Q: What does HSE06 on r2SCAN+rVV10 geometries give for wurtzite AlN doped with 8.33% Y on the cation sites (ε = 0% (biaxial), (0001) film, Al<sub>44</sub>Y<sub>4</sub>N<sub>48</sub> SQS supercell, collective wurtzite-to-wurtzite inversion via the layered-hexagonal geometry)?
A: The computed electronic band gap (at the transition state) is 3.8 eV.

Task: estimate the HSE06 on r2SCAN+rVV10 geometries result for a parallel bilayer of GaSe-type GaTe in AbbA BccB stacking (registry given bottom first, anions in caps) (remark: not checked against measurements).
Answer: computed electronic band gap 1.7 eV

Q: What does HSE06 on r2SCAN+rVV10 geometries give for ZrO<sub>2</sub>:In (Pca2₁, 6.25% cation-site substitution, 1.56% of O sites vacant for charge balance) (film orientation (001), biaxial strain -2%, one Zr<sub>30</sub>In<sub>2</sub>O<sub>63</sub> SQS, switching path: uniform, via tetragonal)?
A: The computed electronic band gap (at the transition state) is 5.0 eV.

Task: estimate the HSE06 on r2SCAN+rVV10 geometries result for Hf<sub>0.75</sub>Zr<sub>0.25</sub>O<sub>2</sub>:Sr (Pca2₁, 3.12% cation-site substitution, 1.56% of O sites vacant for charge balance) (all stresses relaxed to zero, one SQS model Hf<sub>23</sub>Zr<sub>8</sub>SrO<sub>63</sub>, homogeneous (not domain-wall) switching with polar and spacer layers swapped) (remark: another path to the same state is lower).
Answer: computed electronic band gap (at the transition state) 5.2 eV

Q: What does DFT (LDA) give for perovskite SrZrO3 with 2 Nb for Zr and 1 Sr vacancy in 8 formula units (lowest arrangement found, stress-free, space group P1) (remark: not checked against measurements)?
A: The computed electronic band gap is 3.1 eV.

Q: What does HSE06 on r2SCAN+rVV10 geometries give for antipolar ZrO<sub>2</sub> (orthorhombic, Pbca, No. 61) with site occupancies of 3.12% Y (cation) and 1.56% Cl (anion) (zero stress, one Zr<sub>31</sub>YO<sub>63</sub>Cl special quasirandom structure (SQS)) (remark: not checked against measurements)?
A: The computed electronic band gap (counting any defect levels) is 5.4 eV.

Task: estimate the HSE06 on r2SCAN+rVV10 geometries result for ZrO<sub>2</sub>:Sc (Pca2₁, 12.5% cation-site substitution, 3.12% of O sites vacant for charge balance) ((111) layer biaxially strained by 0%, one Zr<sub>28</sub>Sc<sub>4</sub>O<sub>62</sub> quasirandom cell, no configurational averaging) (remark: not checked against measurements; the polar phase is strongly distorted).
Answer: computed electronic band gap (counting any defect levels) 5.2 eV

Task: estimate the DD-PBE0 on r2SCAN+rVV10 geometries result for anatase TiO<sub>2</sub> co-doped with 1 In substituting for Ti and 1 interstitial Li per 16 formula units (lowest in energy of the configurations tested, no applied stress, space group Pm) (remark: not checked against measurements; functionals give different space groups).
Answer: computed electronic band gap 3.5 eV

Q: What does DFT (LDA) give for rs-ZnO with 16.7 cation% Li and 16.7 cation% Y (zero stress, one Zn<sub>32</sub>Li<sub>8</sub>Y<sub>8</sub>O<sub>48</sub> special quasirandom structure (SQS)) (remark: the same calculation in HSE06 missed its lab check)?
A: The computed electronic band gap (counting any defect levels) is 2.0 eV.

Task: estimate the DFT (LDA) result for Zn/Sb co-substituted rutile TiO<sub>2</sub> (1 Zn and 2 Sb per 16 f.u., each replacing one Ti) (putative ground state (lowest found), stress-free, Fmm2) (remark: not checked against measurements; the rutile cell can't hold a distortion that may lower it).
Answer: computed electronic band gap 1.8 eV

Q: What does HSE06 on r2SCAN+rVV10 geometries give for N,H-codoped tetragonal ZrO<sub>2</sub> (P42/nmc) with anion-site fractions of 1.56% N and 1.56% H (fully relaxed Zr<sub>32</sub>O<sub>62</sub>NH supercell) (remark: not checked against measurements)?
A: The computed electronic band gap (counting any defect levels) is 5.1 eV.

Task: estimate the HSE06 on r2SCAN+rVV10 geometries result for N,H-codoped polar orthorhombic ZrO<sub>2</sub> (Pca2_1) with N on 3.12% and H on 3.12% of the anion sites (fully relaxed Zr<sub>32</sub>O<sub>60</sub>N<sub>2</sub>H<sub>2</sub> supercell) (remark: not checked against measurements).
Answer: computed electronic band gap (counting any defect levels) 4.8 eV

Task: estimate the HSE06 on r2SCAN+rVV10 geometries result for polar orthorhombic (Pca21) Hf0.5Zr0.5O2 with Ba on 3.12% of the cation sites and W on 3.12% of the cation sites (stress-free, one quasi-random Hf15Zr15BaWO64 cell, uniform polarization reversal with oxygen crossing the cation planes, through Pbcm).
Answer: computed electronic band gap (at the transition state) 3.6 eV

Task: estimate the HSE06 on r2SCAN+rVV10 geometries result for Zn-Zr co-doped wurtzite AlN with 8.33% Zn and 8.33% Zr on the cation sites ((0001) film, ε<sub>xx</sub> = ε<sub>yy</sub> = +3%, single SQS cell (Al<sub>40</sub>Zn<sub>4</sub>Zr<sub>4</sub>N<sub>48</sub>), lowest unconstrained switching pathway found, 48 f.u. switched).
Answer: computed electronic band gap (at the transition state) 3.3 eV

Task: estimate the hybrid DFT (HSE06) result for polar o-Hf<sub>0.5</sub>Zr<sub>0.5</sub>O<sub>2</sub> co-doped on the cation sublattice with Mg (6.25%) and Ta (12.5%) (zero stress, one Hf<sub>13</sub>Zr<sub>13</sub>Ta<sub>4</sub>Mg<sub>2</sub>O<sub>64</sub> special quasirandom structure (SQS)) (remark: not checked against measurements).
Answer: computed electronic band gap (counting any defect levels) 5.2 eV

Q: What does HSE06 on r2SCAN+rVV10 geometries give for wurtzite Al0.75Sc0.25N with Ti on 8.33% of the cation sites and C on 8.33% of the anion sites (stress-free, one quasi-random Al32Sc12Ti4C4N44 cell) (remark: this method missed its lab check)?
A: The computed electronic band gap (counting any defect levels) is 3.4 eV.